Computed values

Within DD-PBE0, single hydrogen atom at an oxygen vacancy site in amorphous In-Ga-Sn oxide, cation ratio In:Ga:Sn = 1:1:1 (remark: a learned potential made the glass; not checked against measurements; leaves out levels buried in the valence band; some of its traps are shallow in r2SCAN, and may ionise in a larger cell) is found to have a scatter (standard deviation) over sites of the occupied Kohn-Sham defect level, q = -1 of 0.68 eV.
Within DD-PBE0, H at an interstitial site in amorphous Sn-Zn oxide (Sn:Zn = 1:1 at. ratio) (remark: a learned potential made the glass; not checked against measurements; leaves out levels buried in the valence band; some of its traps are shallow in r2SCAN, and may ionise in a larger cell) is found to have a standard deviation over sites of the occupied Kohn-Sham defect level, charge -1, hydroxyl beside two trapped electrons of 0.46 eV.